Relaxed structures from a DFT study of an ordered monolayer of the thiol C10H5F17S (R-SH → RS* + ½ H2, R = 1H,1H,2H,2H-perfluorodecyl) on bare Cu(110)

They can include metastable forms, forms that only their symmetry keeps from distorting, and reference structures, such as a clean host or a free molecule. Many lattices were held, and may come from another functional. Learned potentials proposed many of the starting structures, and made any amorphous part.

A slab (20 C, 36 Cu, 34 F, 8 H and 2 S atoms), relaxed in rev-vdW-DF2 with the first 12 atoms held:
100
Lattice="2.5175 10.6809 0 -5.035 0 0 0 0 42" pbc="T T F"
Cu -3.776 1.78 1
Cu -1.259 1.78 1
Cu -1.259 5.34 1
Cu 1.259 5.34 1
Cu -1.259 8.901 1
Cu 1.259 8.901 1
Cu -2.518 0 2.259
Cu 0 0 2.259
Cu -2.518 3.56 2.259
Cu 0 3.56 2.259
Cu -2.518 7.121 2.259
Cu 0 7.121 2.259
Cu -3.775 5.332 3.498
Cu -1.261 5.336 3.537
Cu -3.777 1.743 3.588
Cu -1.259 1.742 3.565
Cu 1.258 8.943 3.567
Cu -1.257 8.951 3.585
Cu -2.51 3.501 4.837
Cu -0.007 3.504 4.834
Cu -2.52 7.161 4.819
Cu 0.003 7.159 4.815
Cu -0.007 0.017 4.942
Cu -2.513 0.02 4.956
Cu -3.771 5.332 5.899
Cu -1.261 5.339 6.023
Cu -3.776 1.823 6.247
Cu -1.256 8.822 6.216
Cu 1.248 8.878 6.201
Cu -1.254 1.839 6.324
Cu -2.511 3.699 7.421
Cu 0.017 3.719 7.408
Cu -2.505 7.019 7.393
Cu 0.008 6.992 7.383
Cu -2.517 0.006 7.5
Cu 2.489 10.637 7.46
S -3.736 5.441 8.638
S -1.296 10.288 9.299
H -4.537 1.914 9.599
C -4.042 1.174 10.249
H -3.052 1.563 10.527
C 1.17 5.437 10.484
H 0.274 7.443 10.508
H 0.302 4.803 10.712
H -2.959 4.945 10.867
C 1.002 6.838 11.078
H -3.075 7.382 11.097
H -0.808 0.404 11.21
C 0.155 0.864 11.491
F -1.049 2.923 11.618
H -4.347 0.15 12.138
C -0.137 2.117 12.296
F -0.824 6.169 12.424
F -4.028 2.869 12.451
C 0.472 6.664 12.491
F -0.573 8.757 12.928
F 1.233 5.73 13.161
F 1.612 8.617 13.249
C 0.428 7.94 13.388
F -1.909 1.147 13.524
C -0.716 1.803 13.713
F -1.834 3.874 14.085
F 0.159 0.942 14.318
C -0.942 3.025 14.672
F 0.253 3.666 14.821
C 0.228 7.605 14.916
F -0.715 6.621 15.026
F 1.42 7.134 15.38
F -1.46 9.209 15.398
F 0.663 9.821 15.671
C -0.231 8.798 15.822
F -2.678 2.025 15.97
C -1.471 2.649 16.106
F -2.572 4.724 16.54
F -0.585 1.785 16.678
C -1.646 3.878 17.075
F -0.451 4.53 17.175
C -0.332 8.44 17.35
F -1.318 7.507 17.503
F 0.853 7.907 17.76
F -1.691 10.374 17.763
C -0.653 9.66 18.286
F 0.45 10.464 18.339
F -3.283 2.808 18.451
C -2.104 3.494 18.53
F -3.277 5.533 18.981
F -1.159 2.683 19.091
C -2.312 4.716 19.49
F -1.144 5.416 19.592
F -2.281 8.675 19.733
C -1.042 9.243 19.749
F -0.145 8.33 20.222
F -4.437 0.72 20.325
C -1.091 10.43 20.767
C -2.746 4.343 20.947
F -2.38 0.274 20.966
F -3.905 3.652 20.95
F -1.797 3.61 21.568
F -2.925 5.492 21.639
F -1.556 9.966 21.948

A slab (20 C, 36 Cu, 34 F, 8 H and 2 S atoms), relaxed in rev-vdW-DF2 with the first 12 atoms held:
100
Lattice="2.5175 10.6809 0 -5.035 0 0 0 0 42" pbc="T T F"
Cu -3.776 1.78 1
Cu -1.259 1.78 1
Cu -1.259 5.34 1
Cu 1.259 5.34 1
Cu -1.259 8.901 1
Cu 1.259 8.901 1
Cu -2.518 0 2.259
Cu 0 0 2.259
Cu -2.518 3.56 2.259
Cu 0 3.56 2.259
Cu -2.518 7.121 2.259
Cu 0 7.121 2.259
Cu -3.777 5.333 3.525
Cu -1.252 5.334 3.547
Cu -3.774 1.769 3.578
Cu -1.263 1.769 3.569
Cu -1.257 8.921 3.566
Cu 1.256 8.911 3.572
Cu -2.514 3.55 4.842
Cu -2.514 7.121 4.83
Cu -2.515 0.005 4.894
Cu -0.005 0.016 4.858
Cu -0.009 3.521 4.86
Cu 0.001 7.143 4.851
Cu 1.237 5.356 5.979
Cu -1.225 5.354 6.098
Cu -3.762 1.807 6.211
Cu -1.295 8.837 6.15
Cu 1.273 8.868 6.162
Cu -1.279 1.832 6.274
Cu -0.002 0.031 7.317
Cu -2.513 3.659 7.408
Cu -2.523 6.969 7.398
Cu -0.021 10.643 7.43
Cu -0.007 3.611 7.465
Cu 0.024 7.12 7.538
S -3.734 5.132 8.724
S -0.078 8.949 8.961
H -2.763 9.563 9.342
C 1.414 9.32 9.993
H -1.787 0.678 10.306
C -3.278 4.88 10.511
H -2.231 5.209 10.588
H 1.68 8.422 10.57
H -3.323 3.799 10.703
C 1.028 10.481 10.905
H 0.454 6.581 10.995
F -4.484 1.032 11.195
C 0.848 5.666 11.467
H 0.157 10.184 11.506
H -0.012 5.057 11.789
C -0.389 0.249 11.852
F -2.335 6.89 12.3
F -2.223 9.852 12.376
F -1.522 2.225 12.463
C -3.385 6.07 12.693
C -0.987 1.088 13.028
F 0.303 7.951 13.185
F -2.826 4.951 13.27
F -2.002 0.344 13.564
F -4.1 2.321 13.691
C 0.832 6.833 13.782
C -0.042 1.511 14.203
F -0.193 6.012 14.167
F -4.511 0.387 14.725
F -2.397 8.105 14.665
F -1.316 3.414 14.843
C 1.632 7.271 15.061
C -0.771 2.28 15.367
F -2.864 6.15 15.622
F 0.223 9.119 15.609
F -1.766 1.479 15.848
F -3.904 3.505 16.125
C 0.787 8.009 16.164
C 0.141 2.684 16.583
F -0.2 7.163 16.582
F -2.427 9.3 17.014
F -4.339 1.555 17.108
F -1.181 4.568 17.215
C 1.62 8.451 17.426
C -0.628 3.434 17.733
F -2.852 7.341 17.982
F 0.241 10.315 18.003
F -1.622 2.62 18.198
F -3.792 4.686 18.534
C 0.786 9.185 18.539
C 0.254 3.845 18.958
F -0.216 8.356 18.955
F -2.414 10.439 19.425
F -4.22 2.729 19.507
F -1.1 5.712 19.668
C 1.614 9.599 19.804
C -0.51 4.582 20.11
F -2.275 0.792 20.45
F -2.885 8.483 20.378
F -1.447 3.781 20.662
C 0.801 10.338 20.919
F 0.393 4.912 21.063
F -0.167 9.544 21.425
F 1.659 10.661 21.915

A slab (20 C, 36 Cu, 34 F, 8 H and 2 S atoms), relaxed in rev-vdW-DF2 with the first 12 atoms held:
100
Lattice="5.035 0 0 0 10.6809 0 0 0 42" pbc="T T F"
Cu 1.259 1.78 1
Cu 3.776 1.78 1
Cu 1.259 5.34 1
Cu 3.776 5.34 1
Cu 1.259 8.901 1
Cu 3.776 8.901 1
Cu 0 0 2.259
Cu 2.518 0 2.259
Cu 0 3.56 2.259
Cu 2.518 3.56 2.259
Cu 0 7.121 2.259
Cu 2.518 7.121 2.259
Cu 1.26 8.893 3.546
Cu 3.776 8.894 3.507
Cu 1.26 1.816 3.562
Cu 3.774 1.825 3.585
Cu 1.258 5.311 3.561
Cu 3.774 5.303 3.594
Cu 0.005 0.034 4.812
Cu 2.512 0.036 4.83
Cu 0.004 7.072 4.833
Cu 2.51 7.066 4.845
Cu 0.012 3.574 4.942
Cu 2.499 3.576 4.949
Cu 3.769 8.898 5.923
Cu 1.273 8.901 6.041
Cu 1.258 1.725 6.239
Cu 3.774 1.738 6.168
Cu 3.774 5.376 6.24
Cu 1.246 5.393 6.31
Cu 2.515 7.238 7.42
Cu 5.022 7.274 7.4
Cu 0.01 10.566 7.374
Cu 2.518 10.592 7.411
Cu 0.005 3.521 7.472
Cu 2.492 3.557 7.483
S 3.907 8.994 8.682
S 3.759 3.108 9.278
H 4.508 5.375 9.754
H 0.532 8.256 10.247
C 3.899 4.638 10.301
H 0.64 0.132 10.365
H 2.892 5.057 10.449
C 4.662 8.868 10.374
H 3.938 8.314 10.986
C 5.001 10.218 11.008
H 4.093 0.13 11.199
H 0.451 3.711 11.471
C 4.541 4.256 11.636
F 0.821 6.225 11.856
F 1.894 9.319 12.071
H 3.871 3.597 12.211
C 0.671 9.926 12.326
C 4.853 5.485 12.468
F 1.882 1.273 12.611
F 3.746 6.305 12.555
F 4.951 9.034 13.052
C 0.954 0.479 13.245
F 4.828 1.197 13.358
F 1.429 4.373 13.789
C 0.287 5.129 13.914
F 1.555 7.099 14.32
F 4.347 4.349 14.473
F 2.604 10.043 14.543
C 1.471 0.112 14.687
C 0.575 6.331 14.878
F 4.464 7.064 14.991
F 2.776 2.08 15.064
F 0.51 10.043 15.299
C 1.794 1.325 15.635
F 0.665 2.083 15.755
F 2.191 5.202 16.22
C 1.035 5.922 16.325
F 2.26 7.932 16.744
F 0.071 5.134 16.881
F 3.398 0.146 16.955
C 2.263 0.895 17.079
C 1.29 7.141 17.29
F 0.136 7.86 17.397
F 3.559 2.854 17.509
F 1.285 0.132 17.645
C 2.569 2.09 18.053
F 1.442 2.851 18.184
F 2.903 6.01 18.643
C 1.747 6.733 18.737
F 2.996 8.727 19.182
F 0.782 5.95 19.3
F 4.166 0.919 19.4
C 3.023 1.656 19.491
C 2.009 7.941 19.702
F 0.868 8.679 19.827
F 4.279 3.653 19.988
F 2.047 0.897 20.068
C 3.315 2.842 20.472
F 2.2 3.572 20.698
F 3.596 6.817 21.128
C 2.457 7.543 21.149
F 3.736 2.322 21.647
F 1.497 6.834 21.78
F 2.683 8.681 21.846

A slab (20 C, 42 Cu, 34 F, 8 H and 2 S atoms), relaxed in rev-vdW-DF2 with the first 14 atoms held:
106
Lattice="7.5525 7.1206 0 -5.035 3.5603 0 0 0 42" pbc="T T F"
Cu -1.259 1.78 1
Cu 1.259 1.78 1
Cu -1.259 5.34 1
Cu 1.259 5.34 1
Cu 3.776 5.34 1
Cu 1.259 8.901 1
Cu 3.776 8.901 1
Cu 0 0 2.259
Cu -2.517 3.56 2.259
Cu 0 3.56 2.259
Cu 2.518 3.56 2.259
Cu 0 7.121 2.259
Cu 2.517 7.121 2.259
Cu 5.035 7.121 2.259
Cu 1.262 1.78 3.505
Cu -1.259 1.767 3.564
Cu 3.779 5.348 3.571
Cu -1.258 5.354 3.551
Cu 1.265 5.358 3.575
Cu 1.254 8.884 3.585
Cu 3.769 8.89 3.572
Cu -2.521 3.548 4.82
Cu 0 3.577 4.818
Cu 2.55 3.572 4.845
Cu 0.02 7.13 4.906
Cu 2.523 7.119 4.916
Cu 5.011 7.113 4.869
Cu 7.529 7.109 4.855
Cu 1.252 1.781 5.93
Cu -1.199 5.303 6.15
Cu -1.32 1.839 6.151
Cu 1.285 5.294 6.184
Cu 3.773 5.295 6.235
Cu 1.271 8.933 6.224
Cu 3.743 8.948 6.235
Cu -0.017 0.138 7.413
Cu 2.518 3.443 7.398
Cu 0.004 3.487 7.408
Cu -2.52 3.648 7.423
Cu 5.027 7.159 7.353
Cu -0.012 7.097 7.481
Cu 2.553 7.096 7.478
S 1.304 1.795 8.617
S 1.275 6.97 9.318
H 1.361 9.397 9.269
C 1.346 8.645 10.081
H 0.844 4.036 10.425
C 1.484 1.948 10.458
H 4.239 5.225 10.473
H 2.299 8.702 10.627
H -2.482 5.679 10.654
F 4.948 7.671 10.693
H -0.45 2.867 10.828
H -3.855 4.546 10.893
C 0.619 3.099 10.966
C 5.195 5.312 11.018
C 5.244 6.699 11.641
H 0.162 8.124 11.825
F 6.516 6.987 12.102
F 2.98 6.691 12.335
C 0.889 3.332 12.441
F 0.146 5.586 12.401
F 2.201 3.739 12.616
C 4.249 6.857 12.837
F 4.04 9.227 12.755
F -1.341 4.003 12.864
F 0.733 2.156 13.139
C -0.047 4.407 13.079
C 4.3 8.206 13.632
F 4.506 5.841 13.713
F 5.557 8.362 14.135
F 2.01 8.242 14.297
C 0.16 4.661 14.612
F -0.591 6.918 14.632
F 1.446 5.088 14.794
C 3.271 8.299 14.823
F -4.355 3.559 14.864
F -2.096 5.333 15.032
F -0.014 3.477 15.264
C -0.807 5.723 15.252
F 3.455 7.23 15.648
C 3.394 9.609 15.686
F -2.898 2.549 16.207
F 6.138 6.098 16.36
F 3.705 4.638 16.812
C -0.616 5.913 16.803
F -0.237 1.409 16.939
C 2.368 9.703 16.875
F 0.682 6.267 17.042
F 2.186 3.079 17.251
C 3.488 3.448 17.442
F -0.874 4.722 17.416
C -0.024 0.325 17.737
F 2.548 8.633 17.703
F -3.803 3.958 18.267
F 5.242 7.485 18.503
C 6.522 7.554 18.931
C 3.713 3.673 18.976
F 2.769 5.888 19.05
F -0.063 7.727 19.171
F -0.84 1.632 19.53
F 1.447 4.216 19.593
C 2.715 4.678 19.646
F -1.441 6.047 19.639
F 6.735 6.578 19.84
F 3.069 4.82 20.944

A slab (20 C, 42 Cu, 34 F, 8 H and 2 S atoms), relaxed in rev-vdW-DF2 with the first 14 atoms held:
106
Lattice="7.5525 7.1206 0 -5.035 3.5603 0 0 0 42" pbc="T T F"
Cu -1.259 1.78 1
Cu 1.259 1.78 1
Cu -1.259 5.34 1
Cu 1.259 5.34 1
Cu 3.776 5.34 1
Cu 1.259 8.901 1
Cu 3.776 8.901 1
Cu 0 0 2.259
Cu -2.517 3.56 2.259
Cu 0 3.56 2.259
Cu 2.518 3.56 2.259
Cu 0 7.121 2.259
Cu 2.517 7.121 2.259
Cu 5.035 7.121 2.259
Cu -1.259 5.337 3.541
Cu -1.266 1.778 3.574
Cu 1.267 1.779 3.563
Cu 3.778 5.339 3.557
Cu 1.263 5.351 3.561
Cu 1.261 8.894 3.57
Cu 3.776 8.899 3.569
Cu -0.008 0.005 4.843
Cu -0.003 3.556 4.828
Cu -2.529 3.562 4.865
Cu 2.529 3.56 4.859
Cu 0.015 7.121 4.86
Cu 2.535 7.118 4.877
Cu 5.023 7.115 4.859
Cu 1.218 1.789 6.128
Cu -1.228 5.349 6.077
Cu -1.297 1.827 6.206
Cu 1.298 5.298 6.155
Cu 3.785 5.291 6.19
Cu 1.267 8.89 6.164
Cu 3.781 8.932 6.222
Cu -0.032 0.023 7.34
Cu -0.018 3.59 7.336
Cu 0.004 7.089 7.416
Cu 2.58 7.097 7.424
Cu 5.046 7.115 7.354
Cu 2.496 3.475 7.463
Cu -2.542 3.657 7.48
S -2.339 5.347 8.995
S 1.305 6.875 9.232
H 1.357 9.302 9.226
H 0.328 1.684 9.618
C 1.311 8.534 10.022
C 1.273 1.772 10.177
H 4.183 5.041 10.28
H 1.134 3.941 10.406
F 4.796 7.501 10.559
H 2.228 8.603 10.623
H -3.628 4.435 10.802
C 5.1 5.154 10.885
C 1.297 3.044 11.029
F -1.032 2.883 11.517
H 2.273 3.151 11.532
C 5.073 6.534 11.518
H 0.045 7.956 11.684
C 0.22 2.997 12.1
F 2.774 6.471 12.069
F 6.303 6.851 12.053
F -0.027 5.354 12.223
F 3.771 9.023 12.6
C 4.007 6.654 12.651
F 0.4 1.893 12.905
C 0.208 4.259 13.022
F 4.225 5.626 13.525
C 3.986 7.988 13.469
F -2.088 4.143 13.64
F 1.459 4.379 13.567
F 1.658 7.946 13.983
F 5.204 8.147 14.058
C -0.84 4.26 14.189
F -1.097 6.625 14.296
C 2.881 8.036 14.59
F 2.694 10.407 14.663
F -0.596 3.182 14.985
C -0.824 5.548 15.092
F 3.048 6.961 15.41
C 2.904 9.333 15.474
F 0.424 5.693 15.624
F 1.92 1.844 15.745
F 5.624 5.679 16.061
F 4.136 9.441 16.053
C -1.863 5.532 16.275
F 2.954 4.35 16.385
C 1.83 9.354 16.622
F -0.906 1.053 16.707
F -1.6 4.457 17.071
C 3.192 3.262 17.174
F 2.043 8.291 17.45
C 6.885 7.091 17.498
F -0.606 6.945 17.74
F 0.881 3.181 17.795
F -4.474 3.66 18.08
F 4.573 7.017 18.169
C 2.134 3.265 18.331
F 1.928 5.658 18.518
C 5.83 7.127 18.653
F -2.687 5.752 19.144
C 2.154 4.54 19.24
F -1.609 1.194 19.291
F 6.047 6.135 19.544
F 3.335 4.661 19.884
F 1.17 4.416 20.161

A slab (20 C, 42 Cu, 34 F, 8 H and 2 S atoms), relaxed in rev-vdW-DF2 with the first 14 atoms held:
106
Lattice="-7.5525 3.5603 0 -2.5175 -7.1206 0 0 0 42" pbc="T T F"
Cu -3.776 -5.34 1
Cu -8.811 -1.78 1
Cu -6.294 -1.78 1
Cu -3.776 -1.78 1
Cu -1.259 -1.78 1
Cu -6.294 1.78 1
Cu -3.776 1.78 1
Cu -7.552 -3.56 2.259
Cu -5.035 -3.56 2.259
Cu -2.517 -3.56 2.259
Cu -7.552 0 2.259
Cu -5.035 0 2.259
Cu -2.517 0 2.259
Cu 0 0 2.259
Cu -6.291 -1.783 3.508
Cu -3.783 -1.776 3.549
Cu -3.77 -5.358 3.566
Cu -8.803 -1.791 3.556
Cu -1.265 -1.763 3.563
Cu -6.302 1.791 3.563
Cu -3.769 1.775 3.558
Cu -5.034 -3.605 4.844
Cu -2.512 -3.57 4.811
Cu -7.546 0.029 4.83
Cu -5.022 0.052 4.848
Cu -7.562 -3.605 4.854
Cu -2.516 0.013 4.881
Cu -0.007 -0.009 4.89
Cu -6.288 -1.79 5.923
Cu -8.847 -1.804 6.112
Cu -3.751 -1.777 6.082
Cu -3.805 -5.325 6.195
Cu -1.215 -1.816 6.165
Cu -6.272 1.806 6.266
Cu -3.787 1.779 6.283
Cu -2.51 -3.55 7.322
Cu -7.529 -3.442 7.435
Cu -5.02 -3.447 7.399
Cu -7.554 -0.112 7.375
Cu -5.043 -0.091 7.394
Cu -2.537 -0.077 7.436
Cu -10.05 -3.528 7.494
S -6.304 -1.653 8.667
H -3.705 -4.903 9.308
S -1.311 -0.207 9.308
C -4.059 -5.654 10.037
H -5.617 0.737 10.072
H -5.139 -5.497 10.18
C -6.548 -1.201 10.456
H -7.606 -0.916 10.555
C -5.621 -0.047 10.85
F -2.676 -3.255 11.007
H -6.353 -2.104 11.05
H -4.588 -0.404 10.99
H -2.251 -5.792 11.251
C -3.315 -5.523 11.364
F -7.568 -4.452 11.82
F -4.702 -3.638 11.829
C -3.389 -4.087 11.853
F -7.358 1.177 11.896
H -3.748 -6.189 12.127
C -6.133 0.581 12.134
C -5.201 1.668 12.753
F -3.972 1.097 12.969
F -2.321 -1.577 13.088
F -6.327 -0.395 13.085
F -1.534 -4.274 13.302
C -2.85 -3.898 13.302
F -6.897 2.943 13.814
F -7.013 -2.797 13.918
C -2.978 -2.455 13.906
F -4.302 -2.121 13.927
F -3.544 -4.76 14.107
C -5.722 2.297 14.095
C -7.277 -3.805 14.797
F -5.961 1.288 14.977
F -6.114 -4.45 15.104
F -1.905 0.022 15.209
F -1.082 -2.602 15.337
C -2.412 -2.304 15.364
F -9.029 -2.542 15.817
F -6.685 -1.13 16.004
C -2.59 -0.869 15.983
F -3.915 -0.542 15.966
C -7.866 -3.19 16.123
F -3.052 -3.198 16.169
C -6.926 -2.169 16.853
F -8.134 -4.21 16.986
F -5.744 -2.786 17.155
F -3.858 -5.588 17.335
F -0.773 -1.131 17.515
C -2.079 -0.737 17.464
F -8.685 -0.94 17.923
F -3.447 1.176 17.94
C -2.166 0.716 18.047
F -6.266 0.47 18.129
C -7.513 -1.589 18.188
F -2.82 -1.562 18.259
C -6.584 -0.57 18.928
F -7.757 -2.61 19.059
F -5.449 -1.167 19.35
C -4.274 -6.275 19.553
F -3.023 -6.742 19.757
F -4.307 -4.964 19.886
F -7.25 -0.097 20.008
F -2.613 0.175 20.353

A slab (10 C, 24 Cu, 17 F, 4 H and 1 S atoms), relaxed in rev-vdW-DF2 with the first 8 atoms held:
56
Lattice="-5.035 3.5603 0 -5.035 -3.5603 0 0 0 42" pbc="T T F"
Cu -6.294 -1.78 1
Cu -3.776 -1.78 1
Cu -6.294 1.78 1
Cu -3.776 1.78 1
Cu -7.553 0 2.259
Cu -5.035 0 2.259
Cu -2.518 0 2.259
Cu 0 0 2.259
Cu -6.293 -1.782 3.555
Cu -3.776 -1.774 3.56
Cu -6.295 1.779 3.557
Cu -3.776 1.771 3.564
Cu -7.548 -0.003 4.833
Cu -5.037 3.557 4.83
Cu -5.039 -0.001 4.854
Cu -2.514 -0.003 4.859
Cu -3.77 -1.768 6.128
Cu -3.778 1.766 6.143
Cu -6.303 -1.783 6.154
Cu -6.286 1.784 6.165
Cu -5.027 -3.536 7.323
Cu -7.561 0.013 7.325
Cu -5.071 -0.028 7.433
Cu -2.476 0 7.465
H -3.82 2.321 9.063
S -3.801 -0.091 9.277
C -3.94 1.623 9.916
F -7.349 0.546 10.245
H -4.961 1.745 10.305
H -6.921 -1.924 10.666
C -2.9 1.919 10.997
C -7.921 -0.152 11.302
F -9.205 0.334 11.445
H -3.128 1.36 11.918
F -6.576 2.457 12.029
F -5.822 -0.188 12.384
C -7.121 0.204 12.591
C -7.129 1.708 13.034
F -3.384 -1.454 13.215
F -7.643 -0.54 13.617
F -5.756 -2.874 13.842
F -5.036 1.611 14.167
C -6.333 1.993 14.36
C -1.31 -0.063 14.819
F -2.605 0.34 14.966
F -6.875 1.243 15.363
F -4.911 -1.125 15.655
F -9.345 -0.24 16.055
C -0.56 0.202 16.175
C -5.558 -1.854 16.61
F -6.835 -1.39 16.736
F -1.181 -0.502 17.167
F -3.557 -2.023 17.943
C -4.831 -1.578 17.969
F -4.818 -0.24 18.175
F -5.482 -2.166 18.995

A slab (10 C, 24 Cu, 17 F, 4 H and 1 S atoms), relaxed in rev-vdW-DF2 with the first 8 atoms held:
56
Lattice="5.035 0 0 0 7.1206 0 0 0 42" pbc="T T F"
Cu 1.259 1.78 1
Cu 3.776 1.78 1
Cu 1.259 5.34 1
Cu 3.776 5.34 1
Cu 0 0 2.259
Cu 2.518 0 2.259
Cu 0 3.56 2.259
Cu 2.518 3.56 2.259
Cu 1.26 1.78 3.526
Cu 3.776 1.781 3.56
Cu 1.26 5.34 3.572
Cu 3.775 5.341 3.553
Cu 2.527 3.625 4.872
Cu 5.027 3.62 4.86
Cu 2.527 7.055 4.87
Cu 5.027 7.06 4.861
Cu 1.265 1.781 5.938
Cu 3.766 1.78 6.063
Cu 1.256 5.339 6.278
Cu 3.783 5.336 6.388
Cu 0.009 0.125 7.417
Cu 2.516 0.092 7.43
Cu 0.001 3.439 7.425
Cu 2.515 3.466 7.449
S 1.211 1.813 8.69
H 3.784 1.488 10.013
F 0.303 6.274 10.351
C 0.813 1.928 10.513
H 0.835 3.002 10.737
C 4.48 1.341 10.859
F 3.204 6.461 10.935
H 1.629 1.435 11.056
C 4.469 6.972 11.166
H 4.048 1.865 11.73
F 4.183 4.346 12.411
F 1.313 4.858 12.352
C 4.819 6.64 12.655
F 0.879 0.264 13.023
C 0.123 5.142 12.958
F 3.761 7.038 13.426
F 1.683 2.924 14.001
F 4.57 2.521 14.409
C 0.249 4.786 14.483
C 0.612 3.283 14.768
F 1.22 5.579 15.022
F 4.096 5.053 15.097
F 2.159 0.977 15.76
F 0.018 0.781 16.344
C 0.967 2.979 16.27
C 1.18 1.458 16.581
F 2.122 3.634 16.584
F 4.997 3.448 17.064
C 1.606 1.13 18.05
F 1.75 6.909 18.156
F 2.781 1.715 18.364
F 0.664 1.536 18.928

A slab (10 C, 24 Cu, 17 F, 4 H and 1 S atoms), relaxed in rev-vdW-DF2 with the first 8 atoms held:
56
Lattice="5.035 0 0 0 7.1206 0 0 0 42" pbc="T T F"
Cu 1.259 1.78 1
Cu 3.776 1.78 1
Cu 1.259 5.34 1
Cu 3.776 5.34 1
Cu 0 0 2.259
Cu 2.518 0 2.259
Cu 0 3.56 2.259
Cu 2.518 3.56 2.259
Cu 1.256 1.771 3.565
Cu 3.774 1.772 3.574
Cu 1.255 5.348 3.563
Cu 3.773 5.349 3.574
Cu 2.506 3.552 4.828
Cu 5.034 3.552 4.829
Cu 2.51 0.006 4.866
Cu 5.03 0.007 4.874
Cu 3.768 5.342 6.134
Cu 1.249 1.758 6.194
Cu 3.768 1.778 6.161
Cu 1.248 5.365 6.151
Cu 0 3.586 7.335
Cu 2.508 3.584 7.333
Cu 0.001 7.102 7.483
Cu 2.486 7.092 7.458
H 3.938 2.309 9.1
S 3.729 7.03 9.323
C 3.625 1.641 9.926
H 2.571 1.869 10.143
F 0.584 3.832 10.392
H 0.446 1.387 11.049
C 4.497 1.872 11.161
F 3.555 4.064 11.173
C 4.728 3.364 11.35
H 4.02 1.456 12.062
F 1.441 5.711 12.168
C 0.259 3.719 12.757
F 1.433 3.023 12.914
F 4.382 5.915 12.878
C 0.521 5.236 13.057
F 4.393 3.255 13.677
F 2.255 0.384 13.965
C 1.034 5.524 14.519
F 0.143 0.613 14.615
F 2.195 4.834 14.714
C 1.3 7.042 14.827
F 0.095 5.077 15.402
F 3.026 2.187 15.792
C 1.788 0.208 16.297
F 0.898 2.431 16.383
F 2.956 6.652 16.504
C 2.042 1.721 16.612
F 0.85 6.87 17.176
C 2.483 2.03 18.082
F 2.726 3.358 18.176
F 3.61 1.361 18.407
F 1.512 1.708 18.963
